r2SCAN on r2SCAN+rVV10 geometries gives an O atom (in a molecule with no bond to the surface; bonded to P; accepting 2 H bonds from O) of intact adsorbed BuPO3H2 on hydroxylated α-Al2O3(0001) slab carrying 15.3 bridging OH groups per square nanometer of surface (surface concentration Γ = 0.73 nm⁻²) a ground-state QTAIM charge of O of -1.51 e, a final-state Bader charge of O, including the core-hole charge of -0.84 e and a Bader electron gain ΔN of the adsorbate in response to core ionization (overestimates the transferred charge) of 0.11. r2SCAN predicts that Cl on O's site next to Li on Ga's site in β-Ga2O3 (space group C2/m) (charge -1, on the Ga site with 4 O at 1.84 to 1.87 Å and the O site with 3 Ga at 1.84 to 1.94 Å) has a 4-atom average of the O net atomic charge (Bader) at 3.9 Å from the defect center of -1.31 e, a 2-atom average of the O net atomic charge (Bader) at 4.0 Å from the defect center of -1.31 e and a Bader charge of one Ga atom 4.1 Å from the defect center of 1.90 e. r2SCAN on r2SCAN+rVV10 geometries gives a surface O atom (bonded to H and Si, and to Co of the adsorbate; donating an H bond to O; 0.1 Å below the adsorbate-free surface's top heavy atom) beside the adsorbed product of the step O-Co(C5H5)* + H2S → O-Co(SH)* + CpH (earlier: CoCp2 binds at O-H and loses Cp as CpH) on α-cristobalite SiO2(101) surface with 4.9 single silanol groups per nm² (surface concentration Γ = 0.61 nm⁻²) (remark: the product may have lower forms) a ground-state QTAIM charge of O of -1.46 e and a final-state Bader charge of O, including the core-hole charge of -0.90 e. r2SCAN on r2SCAN+rVV10 geometries predicts that a surface O atom (bonded to 3 Hf, and to Ta of the adsorbate; 1.3 Å below the adsorbate-free surface's top heavy atom) beside the adsorbed product of the step O-Ta(NtBu)(NEt2)2* + H2O → O-Ta(NtBu)(NEt2)(OH)* + HNEt2 (earlier: Ta(NtBu)(NEt2)3 binds at O-H and loses NEt2 as HNEt2) on hydroxylated m-HfO2(-111) with terminal and bridging OH coverages of 2.3 and 2.3 nm⁻² (surface concentration Γ = 0.76 nm⁻²) (remark: the product may have lower forms) has a ground-state QTAIM charge of O of -1.33 e and a final-state Bader charge of O, including the core-hole charge of -0.82 e.